First-principles data

Within DFT-HSE06, Sn$_{4}$KCsCl$_{10}$ (I422) (remark: doubtful: it includes the strain energy of another functional's geometry) is found to have an energy of mixing from KSn2Cl5 and CsSn2Cl5 in the I4/mcm structure of 1.736 meV/atom.